Na5BrI4 in I4/mmm, (110) surface, 12.7 Å film
functional: DFT-PBEsol
VBM depth below vacuum: 6.01 eV

triclinic CaCO$_3$ (0 0 1) surface in P$\bar{1}$, slab thickness = 12.5 Å
functional: DFT-HSE06
VBM depth below vacuum: 7.14 eV

VGeO4 in I41md, (110) surface, 6.6 Å film
functional: WC
VBM depth below vacuum: 5.53 eV

CdC4N2H4Cl2 in C2/m, (100) surface, 17.3 Å film
functional: DFT (LDA)
VBM depth below vacuum: 6.57 eV